| crystal | symmetry | case | theory | remark | result |
|---|---|---|---|---|---|
| Ag2MgGeSe4 | Fmm2 | - | r2SCAN+rVV10 | - | median energy of the optical transitions 4.696 eV |
| 4H-ZnS | P63mc | +1% (11-20) biaxial strain, out-of-plane dimension fixed | v2-sregTM | - | median energy of the optical transitions 6.273 eV |
| HfS2 | P-6m2 | - | rev-vdW-DF2 | - | median energy of the optical transitions 4.396 eV |
| CdAs2 | I4122 | - | DFT (PBEsol) | - | median energy of the optical transitions 2.802 eV |
| CBrN | I4mm | 2 GPa | HSE06+BSE | - | median energy of the optical transitions 7.080 eV |
| HgBrI | Cmc21 | 4 GPa | DFT (r2SCAN) | - | median energy of the optical transitions 5.222 eV |
| Zr4Au4AlGa3 | P-43m | +1% uniaxial strain along [001] | DFT (PBEsol) | - | median energy of the optical transitions 2.396 eV; energy relative to the unstrained cell 0.664 meV/atom; uniaxial stress, positive in tension 1.072 GPa |
| Mg2Ge5ZnO8 | P4mm | - | r2SCAN+rVV10 | - | median energy of the optical transitions 5.609 eV |
| MgHfPb2O6 | F-43m | - | DFT (PBEsol) | - | median energy of the optical transitions 5.749 eV |
| ordered PbS0.25Se0.5Te0.25 | Cccm | - | mBJ | - | median energy of the optical transitions 2.955 eV |
| InAgCdMgS4 | Cm | +5.4% [001]/[010] shear strain | MS0 | - | median energy of the optical transitions 6.199 eV |
| PF3 | Ama2 | - | rev-vdW-DF2 | - | median energy of the optical transitions 10.86 eV |
| VNbCaO6 | Cm | +3% [010]/[100] shear strain | DFT (r2SCAN) | - | median energy of the optical transitions 6.650 eV; energy relative to the unstrained cell 1.931 meV/atom; shear stress 1.577 GPa |
| LaMoN3 | Ama2 | on the lattice of YMoN3 | BEEF-vdW | - | median energy of the optical transitions 4.724 eV |
| CsCl-type SrTe | Pm-3m | 2 GPa | DFT-LDA | - | median energy of the optical transitions 4.103 eV |
| Sn4HfS4Se6 | P3m1 | - | rMGGAC | - | median energy of the optical transitions 5.595 eV |
| ZrS2 | P-6m2 | - | rev-vdW-DF2 | - | median energy of the optical transitions 3.647 eV |
| In7N2P5 | I-4m2 | - | hybrid DFT (HSE06) | doubtful | median energy of the optical transitions 4.870 eV |
| β-CuRbC2 | - | - | HSE06+BSE | - | median energy of the optical transitions 3.837 eV |
| PbSrGeSe4 | Ama2 | - | DFT (PBEsol) | - | median energy of the optical transitions 3.779 eV |
| SrCu2GeSe4 | P3221 | on the lattice of SrCu2GeS4 | DFT (PBEsol) | - | median energy of the optical transitions 4.014 eV |
| cubic antiperovskite Ca3GeO | Pm-3m | biaxially strained by +3% in the (001) plane | hybrid DFT (HSE06) | doubtful | median energy of the optical transitions 3.413 eV |
| AgNaIn2Te4 | I-42m | on the lattice of AgCuIn2Te4 | DFT (r2SCAN) | - | median energy of the optical transitions 4.473 eV |
| AlAsSiS | P3m1 | - | HSE06+BSE | - | median energy of the optical transitions 4.788 eV |
| LiICl2 | P63/mmc | at 0.5 GPa | TASK | - | median energy of the optical transitions 8.723 eV |
| BaLi2SiO4 | I-42m | biaxially strained by -1% in the (100) plane | DFT (r2SCAN) | - | median energy of the optical transitions 11.62 eV; energy relative to the unstrained cell 1.384 meV/atom; mean in-plane stress, positive in tension -1.542 GPa |
| ordered HfFeIrAl0.5Ga0.5 | P-4m2 | - | DFT (r2SCAN) | - | median energy of the optical transitions 2.030 eV |
| Bi2RuKO6 | R3 | - | TM | doubtful | median energy of the optical transitions 3.292 eV |
| TiPbS3 | Pm-3m | - | TASK | - | median energy of the optical transitions 2.446 eV |
| HfK2Br5I | I4mm | in the unit cell of Tl2HfBr5I | rev-vdW-DF2 | - | median energy of the optical transitions 7.002 eV |
| CsGaSe2 | Immm | at 8 GPa | DFT (r2SCAN) | - | median energy of the optical transitions 6.431 eV |
| 4H-SnS2 | P63mc | 8 GPa | TASK | - | median energy of the optical transitions 6.607 eV |